Calculations on Rh on Ti's site in Pb2ZrTiO6 [R3m] with DD-RSH-CAM yield a nearest-neighbour Rh–O distance, charge state 0 of 1.94 Å, an off-center displacement of Rh (charge state 0) of 0.15 Å, a nearest-neighbour Rh–O distance, charge state -1 of 2.02 Å, an off-center displacement of Rh (charge state -1) of 0.15 Å, a nearest-neighbour Rh–O distance, charge state -2 of 2.06 Å and an off-center displacement of Rh (charge state -2) of 0.12 Å. With HSE06 hybrid DFT, we obtain for the Rh(Al) defect in MgAl2O4 spinel [Fd-3m, No. 227] (remark: this charge state isn't settled) a nearest-neighbour Rh–O distance, charge state +2 of 1.93 Å, an off-center displacement of Rh (charge state +2) of 0.00 Å, a nearest-neighbour Rh–O distance, charge state +1 of 1.97 Å, an off-center displacement of Rh (charge state +1) of 0.01 Å, a nearest-neighbour Rh–O distance, charge state 0 of 2.02 Å and an off-center displacement of Rh (charge state 0) of 0.00 Å.